Simulation summary

When YGa in Cmcm is calculated with DFT (PBEsol) (remark: doubtful), the mean Fermi velocity ⟨vF⟩ is 2.679 10⁵ m/s.
When CdAg in R-3m is calculated with DFT-LDA (remark: doubtful), the mean Fermi velocity ⟨vF⟩ is 12.97 10⁵ m/s.